Computed values

compound & space group & system & experiment & method & remark & result \\
\hline
TiZrPb$_2$O$_6$ & Pmm2 & P dopant on an O site (next to 2 Zr), 16.7% P & - & MS2 & doubtful: the moment doesn't fit the electron count, so bands are partly filled on this k-mesh & calculated widest band gap in the vicinity of the Fermi level 1.370 eV; calculated E$_{LUMO}$ − E$_{HOMO}$ 0.000 eV \\
spinel In$_2$ZnO$_4$ & Fd$\bar{3}$m & neutral Zn-site vacancy, 28-atom cell, from the pure elements & - & GGA-PBEsol & - & defect formation enthalpy ΔH$_f$ 6.52 eV \\
ordered W$_{0.25}$Mo$_{0.75}$Te$_2$ & P$\bar{6}$m2 & neutral Te-site vacancy (site 1 of 4), 36-atom cell & - & HSE06@PBE & - & calculated widest band gap in the vicinity of the Fermi level 0.974 eV; calculated E$_{LUMO}$ − E$_{HOMO}$ 0.974 eV; net magnetic moment of the simulation cell (spin only) 2 Bohr magnetons; largest on-site spin moment 0.605 Bohr magnetons \\
Pb$_6$SSe$_2$Te$_3$ & C2/m & (010) facet, 6.6 Å film & - & PET-OMat-S (machine-learned potential) & - & surface energy per unit area 0.44 J/m2 \\
Ti3GaAl2 & P2/m & - & - & GGA-PBE & - & density of states N(E) averaged over approximately E$_F$ ± 0.2 eV 0.863 states/eV per atom \\
Bi$_4$Sb$_2$Se$_3$Te$_6$ & Cm & free-standing 2D crystal, 2 layers & - & PBE+D3(BJ) & - & m$_e$* 0.09 m_0 \\
In$_3$PAsSb & P3m1 & - & - & PET-MAD-S 1.6+D3(BJ) (machine-learned potential) & - & G$_{VRH}$ 23.93 GPa; VRH Young's modulus 62.72 GPa; elastic stiffness c11 90.07 GPa; elastic stiffness c12 38.96 GPa; elastic stiffness c13 33.65 GPa; elastic stiffness c33 103.4 GPa \\
Pb$_2$SrBaS$_4$O$_{16}$ & Pm & - & - & GGA-PBE & - & m$_h$* (harmonic average over directions) 2.148 m_0; enthalpy of mixing ΔH$_{mix}$ from the Pmc21 end members BaPbS$_2$O$_8$ and SrPbS$_2$O$_8$ 0.102 meV/atom \\
Al$_2$GaIn$_3$P$_2$As$_4$ & Pm & - & - & GGA-PBEsol & - & average volume per atom 24.5 Å3/atom \\
In2GaAlN4 & R3m & - & - & GGA-PBEsol & - & average volume per atom 13.1 Å3/atom \\
ordered Ge$_{0.5}$Si$_{0.5}$O$_2$ & Cmmm & Cl dopant on an O site (next to 2 Ge and 1 Si), 1 in 16 & - & GGA-PBE & - & unit cell dimension a 6.520 Å; b-axis length 6.302 Å; unit-cell parameter c 2.842 Å; doped-site bond distance d$_{avg}$, averaged over the 3 nearest neighbours 2.222 Å; relative change in mean atomic volume 9.770 % \\
Hf3TaNb2N6 & P3m1 & S substituting for N (site 1 of 6), 5.56% S & - & r2SCAN+D3(BJ)-ATM & - & density of states N(E) averaged over approximately E$_F$ ± 0.4 eV 0.298 states/eV per atom \\
Ru$_2$Si & Pnma & (001) facet, 11.1 Å film & - & optB86b-vdW & - & work function Φ 4.81 eV \\
GaNiMn & P6$_3$/mmc & Cr dopant on a Mn site, 1 in 12 & - & GGA-PBEsol & - & energy of substitution 0.53 eV \\
rock salt MgSe & - & P dopant on a Se site, 1 in 27 & undoped MgSe (zinc blende, F-43m): band gap = 4.05 eV (300 K) & HSE & - & calculated widest band gap in the vicinity of the Fermi level 1.975 eV; calculated E$_{LUMO}$ − E$_{HOMO}$ 0.490 eV; net magnetic moment of the simulation cell (spin only) 1 Bohr magnetons; largest on-site spin moment 0.247 Bohr magnetons \\
zinc-blende SiGe & F-43m & (110) surface, 7.9 Å film, hydrogen-capped & - & PBE0@PBE & - & electron affinity (EA) 2.76 eV \\